DFT results

When monoclinic (P21/c) Hf0.5Zr0.5O2 with Sm on 6.25% of the cation sites and compensating vacancies on 1.56% of the O sites (stress-free, one quasi-random Hf15Zr15Sm2O63 cell) is calculated with HSE06 on r2SCAN+rVV10 geometries (remark: not checked against measurements), the energy above the polar orthorhombic phase (Pca2_1) is -53.4 meV per formula unit. We ran DFT-HSE06 on N replacing O in the Ti3AlC(001) / a-HfO2 / Ti3AlC(001) stack (1.6 Å from the electrode's outer plane at interface 1, at a site bonded to 1 Al + 2 Hf, 7.2×10¹³ per cm²) (remark: one site in one model; run without spin; not checked against measurements) and found that its formation energy at the metal gate Fermi level, chemical potentials from N2 and O2 molecules is 2.87 eV. When the reaction SiCl3CH3* → SiCl2CH3* + Cl* on Cu(111) is calculated with r2SCAN+rVV10//rev-vdW-DF2 (remark: not checked against measurements), the reaction energy at infinite separation of the adsorbed species is -0.85 eV. We ran DFT-PBEsol on ZnNi3B2 (space group C2/m) (r2SCAN structure, axes b < c < a) and found that its resistivity-mean free path product ρλ in the constant-λ approximation (from the orientationally averaged conductivity) is 14.4 ×10⁻¹⁶ Ω m².